Computed values

formula, symmetry, system, theory, result
W5Os9Ga2B4, Cmmm, -, r2SCAN meta-GGA, magnetic moment 0.0 Bohr magnetons per atom
Pb3IF5, Pmn21, -, DFT (PBE), magnetic moment 0.0 Bohr magnetons per atom
Na2Si(BO3)2, "R-3, #148", -, r²SCAN+rVV10, magnetic moment 0.0 Bohr magnetons per atom
ordered Hf0.5Zr0.5Br2, "P-6m2, #187", "gap: HSE06, wavelength: 589, thickness: 500", r²SCAN+rVV10 with independent particles and HSE06's gap, ion-clamped dielectric constant within the independent-particle approximation (IPA) 8.81